DFT results

formula	space group	theory	absorption of a small sphere in water (400 to 700 nm) [μm²/μm³]	absorption of a small sphere in water (700 to 1350 nm) [μm²/μm³]
Al3Zn3Sc2	Amm2	DFT-r2SCAN	15	4.4